Calculated properties

1. clean Ru(0001), reaction HfCp(NMe2)3 → Hf(C5H5)(NMe2)2* + NMe2* (HfCp(NMe2)3 = (cyclopentadienyl)tris(dimethylamido)hafnium) at a full inhibitor layer of C6H6 (bound by C6H6 → C6H6*; 2.5 per nm²), 1.57 nm² supercell, gas pressure 10 Pa: transition-state theory on r²SCAN+rVV10 (remark: not checked against measurements; includes a rearrangement of the surface; the inhibitors move aside, over an unknown barrier; with estimated vibrations) log10 of the frequency factor for reaction of the adsorbed molecule in s⁻¹ at 250 °C 8.4, log10 of the rate constant from the adsorbed state in s⁻¹ at 250 °C -16.3